{"formula": "4H-SiC", "sg": "P6₃mc", "case": "complex formed by a vanadium dopant on a Si site and a F dopant on a C site, 4H polytype, charge 0, spin 1, on the hexagonal site of Si and the quasi-cubic site of C, about Cs symmetry, nucleus: C with 3 Si at 1.85 to 1.86 Å and 1 V at 1.99 Å, 1.99 Å from the atom with the most spin", "xc": "r2SCAN on HSE06 geometries", "remark": "in a test radical the isotropic part was over 25% off the all-electron value", "isotropic ¹³C hyperfine coupling a [MHz]": -13.1, "axial ¹³C hyperfine coupling b (A∥ = a + 2b) [MHz]": -0.73}